* Ga₃Pt₂ in P3̄m1, #164: SevenNet-0 (machine-learned potential) (remark: doubtful: it relaxed to a cell whose proportions differ from the given one's by over 8%) energy of formation -0.61 eV per atom
* Mg2PI in R-3m: BLYP+D3(BJ) energy of formation -1.11 eV per atom